DFT results

tetragonal In2Se5(100) (#87), 7.3 Å film | PET-MAD-S 1.6 (machine-learned potential) | surface energy σ 0.2 J m-2
BiTe2Br4 (P-1), Sb substituting for Te (site 2 of 2), 1 in 8 | DFT-LDA (remark: doubtful: it includes the strain energy of another functional's geometry) | substitution energy 0.4 eV
monoclinic Al6NiCoPt2 (#6) | PET-OMat-S (machine-learned potential) | Hill shear modulus 70.73 GPa | Young's modulus (Voigt–Reuss–Hill average) 181.7 GPa | Γ-point frequency of the computational cell's topmost phonon branch 373.3 cm-1 | energy relative to the composition-weighted average of PtNiAl3 and PtCoAl3 in their P21/m forms -3.858 meV/atom | ν_VRH 0.284 | polycrystalline P-wave velocity 5.641 km/s
monoclinic Sn2ZrS2Se4 (#12), 2D form, 2 layers | mTASK | theoretical minimum direct band gap 1.681 eV